According to GGA-PBEsol, the TiFe₂Rh(110) surface (#216) (4.2 Å film) (remark: doubtful) has a calculated band gap of 0.00 eV.

According to HSE, neutral interstitial boron in YPd₆Cu₆ (#12) (26-atom cell) has a density of states within about 0.4 eV of the Fermi level of 0.255 states/eV per atom.